Calculated properties

tetragonal (P42/nmc) HfO2 with Ca on 3.12% of the cation sites and W on 3.12% of the cation sites, stress-free, one quasi-random Hf30CaWO64 cell by r2SCAN+rVV10 (remark: not checked against measurements; the tetragonal cell is distorted, and is tetragonal only on average) => bulk modulus K (VRH) 200 GPa, shear modulus (Voigt–Reuss–Hill average) 57 GPa
Ru(C2H5)Cl3(ads) on RuAl(110) with Al/Ru termination by rev-vdW-DF2 (remark: this method missed its lab check) => formation energy relative to Ru(s), CH4(g), HCl(g) and H2(g) -1.82 eV
SiH2I2* dissociation to SiH2I* + I* over Si-precovered, Si-terminated tetragonal WSi2(112) (14.5 adatoms/nm²), 1.24 nm² cell by harmonic transition-state theory on optB88-vdW//rev-vdW-DF2 (remark: the same calculation in rev-vdW-DF2 missed its lab check on clean surfaces' barriers; the surface itself rearranges; the layer rearranges into a lower form than its reference; an adsorbed state may be short-lived; the barrier may be far too high, as the path may not begin at the reactant's lowest pose; the search may have missed a lower arrangement of the layer) => log10 of the forward rate constant in s⁻¹ at 200 °C 8.2, log10 of the forward rate constant in s⁻¹ at 300 °C 8.9, log10 of the forward rate constant in s⁻¹ at 400 °C 9.4
bilayer of WSSe (S-W-Se from the bottom) on WSSe (Se-W-S from the bottom) sliding from AbA BcB to AbA CaC stacking, at +4% biaxial strain, sites lettered from the bottom, anions in capitals by r2SCAN+rVV10 (remark: not checked against measurements) => energy barrier per unit area for interlayer sliding 1.774 meV Å⁻², ideal interlayer shear strength 462 MPa, second-order 2D elastic constant C11 of a single sheet 109.2 N/m, second-order 2D elastic constant C12 of a single sheet 23.8 N/m